B2 ScAl, (2 1 1) surface / r2SCAN / surface energy: 1.50 J/m²
hexagonal MnNiGe [#194], (10-12) surface / r2SCAN / surface energy: 1.18 J/m²
HCl phase III, (3 1 0) surface / r2SCAN+rVV10 / surface energy: 0.10 J/m²
NbSiO4 [#141], (3 1 0) surface / r2SCAN / surface energy: 1.04 J/m²
TaMnCo4 [#216], (1 1 0) surface / r2SCAN / surface energy: 2.73 J/m²
Nb4FeP [#124], (2 1 1) surface / r2SCAN / surface energy: 2.27 J/m²
Hg5Te4Se [#160], (10-11) surface / r2SCAN+rVV10 / surface energy: 0.32 J/m²
Cu3Be [#123], (0 0 1) surface / r2SCAN / surface energy: 1.79 J/m²
kesterite Cu2BeSnSe4, (2 1 1) surface / r2SCAN (remark: may be polar) / surface energy: 0.50 J/m²
BaGdZn2Ge2 [P-3m1], (01-13) surface / r2SCAN / surface energy: 0.83 J/m²
MgSiAsP [#9], (2 0 -1) surface / r2SCAN+rVV10 / surface energy: 0.94 J/m²
Mg2Si2As3P [C2], (11-1) surface / r2SCAN / surface energy: 0.77 J/m²
Fe4GaAl3 [#47], (0 0 1) surface / r2SCAN / surface energy: 1.71 J/m²
SrBi6V4O20 [#2], (0 0 1) surface / r2SCAN / surface energy: 0.46 J/m²
CaNi3Zn2 [#191], (20-21) surface, non-spin-polarized / r2SCAN / surface energy: 1.48 J/m²
NbNiAl [#74], (1 1 2) surface / r2SCAN / surface energy: 2.53 J/m²
Li2BeI4 [I-4], (211) surface / r2SCAN+rVV10 / surface energy: 0.29 J/m²
Ta5B6 [#65], (1 3 1) surface / r2SCAN / surface energy: 2.95 J/m²
Mn2RhPb [#119], (1 1 4) surface / PBEsol / surface energy: 1.37 J/m²
chalcopyrite ZnGeP2 [I-42d], (213) surface / r2SCAN / surface energy: 1.00 J/m²
Fe5Pt3 [Cmmm], (110) surface / r2SCAN / surface energy: 2.07 J/m²
Pt12Si5 [#87], (3 2 1) surface / r2SCAN (remark: perhaps lowered by a distortion) / surface energy: 1.41 J/m²
NaNb6Se8 [#147], (10-10) surface / r2SCAN / surface energy: 0.69 J/m²
Mn3RhN antiperovskite, (1 1 1) surface / r2SCAN / surface energy: 1.91 J/m²